First-principles data

According to SevenNet-0 (machine-learned potential), MnPd6In [P4/mmm] has a G_Hill of 41.74 GPa, a VRH Young's modulus of 114.1 GPa, an elastic constant C11 of 173.6 GPa, an elastic constant C12 of 127.8 GPa, an elastic constant C13 of 127.9 GPa and an elastic constant C33 of 173.7 GPa.